First-principles data

formula	symmetry	system	method	remark	result	lab value
W₂Se₃Te	P3m1	Se_{Te}× center, 24-atom cell	PBE	-	calculated maximum gap around the Fermi energy 0.912 eV; calculated E_gap (HOMO-LUMO) 0.912 eV	-
Si3Ge3N8	Cc	O substituting for N (site 4 of 8), 1 in 16	PBEsol	-	calculated maximum gap around the Fermi energy 1.728 eV; calculated E_gap (HOMO-LUMO) 0.135 eV	-
MgZnSi₂N₄	Pc	V_{N}× center (site 4 of 4), 32-atom cell	HSE06@PBE	-	calculated maximum gap around the Fermi energy 1.843 eV; calculated E_gap (HOMO-LUMO) 1.100 eV; total spin magnetic moment of the cell 1 μB; maximum site-projected spin moment 0.164 μB	-
zinc-blende GaP	F-43m	Fe_{Ga} center, 1 in 16	PBE	doubtful: the moment doesn't fit the electron count, so bands are partly filled on this k-mesh	calculated maximum gap around the Fermi energy 0.457 eV; calculated E_gap (HOMO-LUMO) 0.000 eV	GaP (F-43m): band gap 2.24 eV (p-type)